First-principles data

We ran rSCAN on B2 MnNi (-4.5% [111] uniaxial strain) and found that its D(E) averaged from about 0.2 eV below to about 0.2 eV above E_F is 0.566 states/eV per atom, its ⟨v_F⟩ is 4.296 10⁵ m/s, its spin polarisation of the electronic states near the Fermi level is -45.55 % and its largest on-site spin moment is 3.740 μB.

We ran DFT-r2SCAN on W3VZr2 in Cmmm, orthorhombic (keeping the Ta2VW3 lattice) and found that its D(E) averaged from about 0.2 eV below to about 0.2 eV above E_F is 0.937 states/eV per atom.

When ordered Si2.5Ge0.5C2 in R3m, rhombohedral (under an applied pressure of 7.5 GPa) is calculated with DFT-r2SCAN, the D(E) averaged from about 0.2 eV below to about 0.2 eV above E_F is 0.092 states/eV per atom.

When Fe2Co4SbSi in R-3m is calculated with PW91, the D(E) averaged from about 0.2 eV below to about 0.2 eV above E_F is 0.605 states/eV per atom, the spin polarisation of the electronic states near the Fermi level is -23.95 % and the largest on-site spin moment is 2.710 μB.

When VN in P6_3mc, hexagonal is calculated with TPSS (remark: doubtful), the D(E) averaged from about 0.2 eV below to about 0.2 eV above E_F is 0.476 states/eV per atom and the ⟨v_F⟩ is 2.262 10⁵ m/s.

When 4H-Ag (biaxially strained by +2.4% in the (0001) plane, cell otherwise fixed) is calculated with DFT (LDA), the D(E) averaged from about 0.2 eV below to about 0.2 eV above E_F is 0.279 states/eV per atom and the ⟨v_F⟩ is 13.38 10⁵ m/s.

When NbZrHf2N4 in P2/m, monoclinic ((001)-plane biaxial strain: +2.4%) is calculated with DFT-PBE, the D(E) averaged from about 0.2 eV below to about 0.2 eV above E_F is 0.384 states/eV per atom, the strain energy is 17.71 meV/atom and the mean in-plane normal stress in the tension-positive convention is 9.994 GPa.

When ordered GaAs0.5Sb0.5 in R3m, rhombohedral (keeping the In2AsSb lattice) is calculated with optB88-vdW (remark: doubtful), the D(E) averaged from about 0.2 eV below to about 0.2 eV above E_F is 0.113 states/eV per atom.

When PtSiCSn in P3m1 is calculated with r2SCAN+rVV10, the D(E) averaged from about 0.2 eV below to about 0.2 eV above E_F is 0.262 states/eV per atom.

When Si2CGe in Cm (-1% biaxial strain in the (001) plane) is calculated with rVV10, the D(E) averaged from about 0.2 eV below to about 0.2 eV above E_F is 0.366 states/eV per atom and the mean in-plane normal stress in the tension-positive convention is -0.853 GPa.

When Sn2VSe6 in P-3m1, trigonal (strained +1.12% in shear between [1-100] and [0001]) is calculated with PBE+D3(BJ), the D(E) averaged from about 0.2 eV below to about 0.2 eV above E_F is 0.365 states/eV per atom, the spin polarisation of the electronic states near the Fermi level is 69.04 %, the largest on-site spin moment is 1.450 μB, the strain energy is 0.109 meV/atom and the shear stress τ is 0.132 GPa.

When TaGe in P6_3/mmc, hexagonal (at 4 GPa, starting from the NiAs-type structure) is calculated with DFT-PBE, the D(E) averaged from about 0.2 eV below to about 0.2 eV above E_F is 0.477 states/eV per atom, the ⟨v_F⟩ is 5.605 10⁵ m/s and the enthalpy relative to the zinc-blende phase is -1341 meV/atom.